formula & space group & system & theory & remark & result \\
\hline
amorphous SiO$_{2}$ bearing 4.1 OH groups per square nanometer & - & C atom (in C6H16NSi; bonded to 3 H and C; one of 4 alike) of reacted SiH3(NiPr2) (split into C6H16NSi (on O) and H (on Si)), areal coverage of 0.69 per square nanometer & PBEsol ΔSCF on r²SCAN+rVV10 geometries & its lab check passed, but had no case like this; one small patch, and a learned potential made the glass; the surface is metastable, as it has a lower form; other products may be lower & core-level C 1s binding energy (from the vacuum level of the adsorbate-free surface, calibrated to one measured line) 290.11 eV \\
BaAl$_{2}$Ge$_{2}$ & I4/mmm, tetragonal & r2SCAN-optimized geometry & HSE06 & - & mean Fermi velocity 5.57 ×10⁵ m/s \\
O-O dimer formed by self-trapped holes (peroxide, defect charge +2) in an amorphous oxide with cation ratio In:Ga:Zn = 4:1:1 & - & on atoms within a few Å of an O site at the top of the valence band, originally bonded to Ga at 1.83 Å, Zn at 1.94 Å, Zn at 2.10 Å, In at 2.17 Å, Fermi level at the conduction band minimum, against the perfect film & DD-PBE0 & a learned potential made the glass; not checked against measurements, and a related check on crystals missed; one site in one model & formation energy (charge +2) 3.30 eV \\
amorphous oxide of Ga and Zn in the atomic ratio 2:1 & - & O atom (neighbours Ga at 1.83 Å (which has 4 O), Ga at 1.83 Å (4 O), Zn at 2.07 Å (4 O); 2.55 Å from the defect) at an O vacancy (charge +1; the missing O was bonded to 2 Ga and 2 Zn; nearest metals Ga at 2.2 Å, Ga at 2.3 Å, Zn at 2.4 Å, Zn at 2.6 Å and Ga at 3.5 Å) & r2SCAN & a learned potential made the glass; this form is never the stable one in HSE06 & net s spin on the atom (in its PAW sphere) 0.004 electrons; net p spin on the atom (in its PAW sphere) 0.037 electrons \\
the aqueous cleavage of the Si-Si bond of Si(OH)F-Si on an edge of a ten-atom cage cut from silicon and capped with H, as on a (100) face (a cluster model of silicon) by HF & - & 3 further explicit waters, etchant at 1 mol/L, associative path & ωB97M-V/SMD//B3LYP-D4 & this method missed its lab check & Gibbs energy of the reactant complex relative to the separated reactants (25 °C) 16.6 kJ/mol; Gibbs energy of the first transition state relative to the separated reactants (Si-F forms and 2 H transfers, 25 °C) 37.3 kJ/mol; Gibbs energy of the first intermediate relative to the separated reactants (adduct, 25 °C) 21.2 kJ/mol; Gibbs energy of the second transition state relative to the separated reactants (Si-Si breaks, 25 °C) 50.4 kJ/mol; Gibbs energy of the second intermediate relative to the separated reactants (with the bond broken and a new group on the center, 25 °C) 42.7 kJ/mol; Gibbs energy of the product complex relative to the separated reactants (25 °C) -85.9 kJ/mol \\
InGaZnO$_{4}$ (amorphous, quench rate = 270 K/ps) & - & O atom (bonded to 1 Ga and 3 Zn; 2.93 Å from the defect) at an O vacancy (charge 0; the missing O was bonded to 2 Ga and 1 Zn; nearest metals Zn at 1.6 Å, Ga at 1.8 Å, Ga at 1.8 Å, Zn at 3.2 Å and In at 3.4 Å) & HSE06 on r²SCAN geometries & such values missed their lab check; a learned potential made the glass; the sign means little, as η is near 1 & quadrupole coupling C_Q of ¹⁷O 2.39 MHz \\
gas-phase dissociative electron attachment e⁻ + Hf(NH2)(NMe2)3 → Hf(NH2)(NMe2)2⁻ + NMe2 & - & - & PBE0-D3(BJ)//ωB97X-D3(BJ) & not checked against measurements & thermochemical threshold energy at 0 K 3.79 eV \\
bare Ru(0001) & - & reaction RuO4 → RuO3* + O* at a full inhibitor layer of acetic acid (bound by AcOH → C2H3O2* + ½ H2; 7.6 per nm²), 1.57 nm² cell & r²SCAN+rVV10 & not checked against measurements; the inhibitors move aside, over an unknown barrier & reaction energy (from the separated reactants to the adsorbed products) -0.30 eV \\
Si$_{2}$N$_{2}$O (amorphous) & - & one Kr atom, one simulation cell's bottleneck, Si6N2O4 ring, centered 1.98 Å from the closest atom of the pristine glass, closest contact Kr···N = 2.44 Å & transition-state theory on r²SCAN+rVV10 & not checked against measurements; a learned potential made the glass; uncertain by an order of magnitude or more; a real film may be far more permeable & log10 of the permeability in mol/(m s Pa) (that cell's, dilute gas, 25 °C) -100.3; log10 of the permeability in mol/(m s Pa) (that cell's, dilute gas, 200 °C) -68.7; log10 of the permeability in mol/(m s Pa) (that cell's, dilute gas, 400 °C) -52.7; log10 of the permeability in mol/(m s Pa) (that cell's, dilute gas, 900 °C) -36.5 \\
dissociative electron attachment to gas-phase Ge(NH$_{2}$)$_{3}$ forming NH$_{2}$⁻ and Ge(NH$_{2}$)$_{2}$ & - & - & B2GP-PLYP-D3(BJ)//ωB97X-D3(BJ) & not checked against measurements & thermochemical threshold energy at 0 K 0.79 eV \\
fluorine substituting for oxygen in amorphous indium zinc oxide with In:Zn = 1:2 & - & oxygen position formerly bound to four zinc atoms at 1.88, 1.92, 1.94 and 2.12 Å, Fermi level at the bottom of the conduction band, relative to half a molecule each of F$_{2}$ and O$_{2}$ & HSE06 (relaxed in HSE06) & a learned potential made the glass; not checked against measurements; one site in one model & formation energy (charge +1) -1.34 eV; formation energy (charge -1) 1.14 eV \\
TiSi2 & Fddd & Ti vacancy, with a the shortest axis and c the longest & r²SCAN + dilute-defect thermodynamics with r²SCAN vibrations & this method missed its lab check on diffusion in compounds & log10 of the equilibrium concentration per lattice site at 400 °C (stoichiometric crystal) -17.7; log10 of the equilibrium concentration per lattice site at 400 °C (0.2 at.% excess Si) -5.7; log10 of the equilibrium concentration per lattice site at 400 °C (0.2 at.% excess Ti) -26.8 \\
(La, Al) co-substituted perovskite SrTiO$_{3}$ (3 La on Sr sites and 3 Al on Ti sites per 8 formula units) & - & one SQS supercell relaxed to zero stress, P1 symmetry & r²SCAN+rVV10 & not checked against measurements & effective coordination number of La 10.9; largest displacement of La from its ideal site 0.14 Å; mean bond length of Ti 1.945 Å; shortest bond of Ti 1.901 Å; effective coordination number of Ti 6; largest displacement of Ti from its ideal site 0.05 Å \\
As_Ni defect 3.3 Å beneath the Ni/Si-terminated (010) surface of NiSi & - & c > a > b cell setting & BEEF-vdW on rescaled rev-vdW-DF2 geometries & the same calculation in rev-vdW-DF2 missed its lab check on pure metals & substitution energy (As taken from gaseous AsH3 minus 3/2 H2, Ni returned to ferromagnetic solid Ni) 2.63 eV; segregation energy (from the like site 5.0 Å deep, negative if this site is favored) -0.12 eV \\
the reaction CH3C(CH2)NC(CH3)NC(CH2)CH2* → CH2C(CH2)NC(CH3)NC(CH2)CH2* + H* on Ni-terminated δ-Ni2Si(100) (axes b < a < c) & - & - & r²SCAN+rVV10//rev-vdW-DF2 & the same calculation in rev-vdW-DF2 missed its lab check & activation barrier from the adsorbed reactant 0.73 eV \\
amorphous HfO$_{2}$ surface bearing 6.7 OH groups per nm² & - & reaction O-H* + HfCp2Me2 → O-Hf(C5H5)Me2* + CpH (HfCp2Me2 = bis(cyclopentadienyl)dimethylhafnium) at a full inhibitor layer of aniline (bound by aniline + OH* → C6H6N* + H2O; 4.2 per nm²), 10 Pa gas pressure, 1.19 nm² cell & transition-state theory on ωB97M-V//r²SCAN+rVV10 & not checked against measurements; from a constrained structure, not a true saddle; one patch of a glass that a learned potential made; the final products' energy is unknown; with estimated vibrations & log10 of the net rate per site in s⁻¹, ignoring competing reactions (150 °C) -63.4; log10 of the net rate per site in s⁻¹, ignoring competing reactions (250 °C) -51.8; log10 of the net rate per site in s⁻¹, ignoring competing reactions (350 °C) -43.9 \\
polar Pca2₁ phase of ZrO$_{2}$ with 6.25 cat.% Sc and 6.25 cat.% Nb & - & stress-free, one Zr$_{28}$Sc$_{2}$Nb$_{2}$O$_{64}$ SQS, monodomain, 1 = long axis, 3 = polarization direction with fluorite as the nonpolar reference & LDA & not checked against measurements & piezoelectric constant e33 -1.75 C/m²; piezoelectric constant e31 -1.36 C/m²; piezoelectric constant e32 -1.74 C/m²; piezoelectric constant e15 -0.22 C/m²; piezoelectric constant e24 0.79 C/m² \\
reaction of HF with GaCl$_{2}$(H$_{2}$O)–NH$_{2}$ (model compound for GaN) that cleaves the Ga–N linkage in aqueous solution & - & 3 additional explicit water molecules, 1 M etchant, pathway in which the metal first binds the incoming group & ωB97M-V/SMD//B3LYP-D4 & this method missed its lab check; includes the metal's uptake of water; the metal may hold too few waters & electronic energy of the reactant complex relative to the separated reactants -36.6 kJ/mol; electronic energy of the first transition state relative to the separated reactants (Ga-F forms and H transfer) -22.9 kJ/mol; electronic energy of the intermediate relative to the separated reactants (with the bond whole and a new group other than water on the metal) -52.9 kJ/mol; electronic energy of the second transition state relative to the separated reactants (Ga-N breaks and H transfer) -5.4 kJ/mol; electronic energy of the product complex relative to the separated reactants -67.9 kJ/mol \\
MoOI$_{4}$ on the Si-terminated (110) surface of Mo$_{5}$Si$_{3}$ & - & - & detailed balance with unit sticking on rev-vdW-DF2 & this method missed its lab check on binding energies; some starts fell apart, so it may be short-lived & log10 of the desorption rate constant in s⁻¹ (200 °C) -28.8; log10 of the desorption rate constant in s⁻¹ (300 °C) -20.5; log10 of the desorption rate constant in s⁻¹ (400 °C) -14.7 \\
P-substituted Si$_{3}$Ge (P-4m2 host, 2.08% P occupancy of the Si sites, 7.5×10²⁰ dopants per cm³) & - & ordered alloy, periodic array of neutral dopants, site beside 4 Si, at the undoped r2SCAN lattice, site symmetry -42m, no spin-orbit coupling & LAK on r²SCAN geometries & the same calculation in HSE06 missed its lab check; another form is close in energy, and other methods may prefer it & computed change in the band gap on doping (between the host-like band edges) 0.030 eV \\
a-Si$_{3}$N$_{4}$ with 4.3 NH$_{2}$/nm² and 4.3 NH/nm² & - & reaction Ru(chd)(CO)3 → Ru(chd)(CO)2* + CO (Ru(chd)(CO)3 = tricarbonyl(1,3-cyclohexadiene)ruthenium) at a full inhibitor layer of acetic acid (bound by AcOH + NH2* → C2H3O2* + NH3; 4.3 per nm²), less one molecule per cell,, cell footprint 1.16 nm² & r²SCAN+rVV10 & an unconfirmed saddle; one patch of a glass that a learned potential made; the slab has a lower form & reacting Ru-N distance at the transition state 2.95 Å; reacting Ru-C distance at the transition state 2.84 Å \\
gaseous MoCl(NH2)⁻ & - & anion of: amidochloromolybdenum & ωB97M-V//ωB97X-D3(BJ) & a ground state's spin is unsure & ground-state spin multiplicity 6 \\
amorphous In-Ga-Zn-O (In:Ga:Zn = 4:2:3) & - & In atom (bonded to 5 O at 2.09 to 2.25 Å), no defects, quench #6 & LAK on r²SCAN geometries & such values missed their lab check, which had only other elements; a learned potential made the glass & quadrupole coupling C_Q of ¹¹⁵In -167 MHz \\
ScF3(100) at its fivefold site & - & reaction ScBr2* + F* → Sc vacancy + ScFBr2(g) at a top Sc atom (originally bonded to 5 F), 1.62 nm² cell & HSE06-D3(BJ)//r²SCAN+rVV10 & not checked against measurements; a state may be metastable; the vacancy's form may be peculiar to r2SCAN+rVV10 & desorption energy of the etch product 5.93 eV \\
bare cobalt(0001) & - & MoO2Cl2 adsorbed on a full inhibitor layer of ethanol (bound by EtOH → C2H5O* + ½ H2; 5.4 per nm²), less one molecule per cell,, cell footprint 1.47 nm² & transition-state theory on r²SCAN+rVV10 & not checked against measurements; the reference layer relaxed to a lower form; with estimated vibrations & Arrhenius activation energy of molecular desorption (400 °C) 2.37 eV; log10 of the prefactor of molecular desorption in s⁻¹ (400 °C) 17.2; log10 of the rate constant of molecular desorption in s⁻¹ (250 °C) -5.6; log10 of the rate constant of molecular desorption in s⁻¹ (400 °C) -0.5; log10 of the rate constant of molecular desorption in s⁻¹ (550 °C) 2.7 \\
zinc-blende Ge$_{0.5}$Si$_{0.5}$ & F$\bar{4}$3m, cubic & interstitial Cu atom, ordered structure, +1 charge state & r2SCAN & rough, as an atom is too loosely held to be harmonic & stretching force constant between Cu and Si (the 4 nearest Si) 2.4 eV/Å²; stretching force constant between Cu and Ge (the 6 nearest Ge) 0.8 eV/Å² \\
YOsB$_{2}$ & Pnma, orthorhombic & relaxed using the r2SCAN functional, b the shortest axis and c the longest & r2SCAN & - & product ρλ of resistivity and mean free path (constant mean free path, along a) 27.1 ×10⁻¹⁶ Ω m²; product ρλ of resistivity and mean free path (constant mean free path, along b) 33.4 ×10⁻¹⁶ Ω m²; product ρλ of resistivity and mean free path (constant mean free path, along c) 39.2 ×10⁻¹⁶ Ω m²; product ρλ of resistivity and mean free path (constant mean free path, from the conductivity's mean over directions) 32.5 ×10⁻¹⁶ Ω m² \\
amorphous In-Ga-Zn oxide (In:Ga:Zn = 3:1:2) & - & H atom (of a hydroxyl; nearest O at 0.984 and 1.99 Å; its O has Zn at 2.09 Å (which has 4 O), In at 2.20 Å (5 O), In at 2.33 Å (6 O)) at interstitial H (charge -1; as a hydroxyl; nearest metals Zn at 2.3 Å, Zn at 2.5 Å, In at 2.8 Å, In at 2.8 Å and Zn at 2.9 Å) & LAK on r²SCAN geometries & such values missed their lab check, which had only other elements; a learned potential made the glass; it may ionize in a larger cell; metals trap two of the electrons, and in HSE06 such forms are almost never as stable as charge +1 & quadrupole coupling C_Q of ²H 0.243 MHz; field-gradient asymmetry η 0.02 \\
perovskite SrTiO3 with 3 Sn for Ti in 8 formula units & - & one quasi-random cell, stress-free, space group P1, pseudocubic axes a ≤ b ≤ c & LDA & the same calculation in r2SCAN+rVV10 missed its lab check; functionals disagree on how polar it is; the cell is polar, so this may be a frozen ferroelectric's response; omits the quantum motion that keeps real SrTiO3 non-polar & soft-mode frequency along a 60 cm-1; soft-mode frequency along b 60 cm-1; soft-mode frequency along c 87 cm-1; soft-mode share of the ionic permittivity along a 0.11; soft-mode share of the ionic permittivity along b 0.33; soft-mode share of the ionic permittivity along c 0.14 \\
bare Cu(111) & - & reaction [CHO2]* + HfCp(NMe2)3 → NMe2* + [CHO2]Hf(C5H5)(NMe2)2* (HfCp(NMe2)3 = (cyclopentadienyl)tris(dimethylamido)hafnium) at a full inhibitor layer of HCOOH (bound by HCOOH → CHO2* + ½ H2; 6.7 per nm²), 1.48 nm² cell & r²SCAN+rVV10 & a surface atom is drawn up, over an unknown barrier; an unconfirmed saddle & Bader charge of the reacting Cu atom at the transition state 0.59 e; Bader charge of the reacting O atom at the transition state -1.30 e; Bader charge of the reacting Hf atom at the transition state 2.40 e; Bader charge of the reacting N atom at the transition state -1.06 e \\
clean (110) surface of tungsten & - & Ru atom (bonded to 4 W of the surface) of reacted RuO4 (split into Ru (on W) and 4 × O (on W)), areal coverage of 0.88 per square nanometer & r²SCAN ΔSCF on r²SCAN+rVV10 geometries & its lab check passed, but had no case like this; its calibration, in a metal, may not carry over; other products may be lower; less sure for a transition metal in a compound & core-level Ru 3d5/2 binding energy (from the Fermi level, calibrated to one measured line) 278.95 eV \\
gas-phase dissociative ionization e⁻ + i-C3F7I → i-C3F7 + I⁺ + 2 e⁻ & - & parent molecule: heptafluoro-2-iodopropane & r²SCAN-D4//ωB97X-D3(BJ) & - & thermochemical threshold energy at 0 K 12.37 eV \\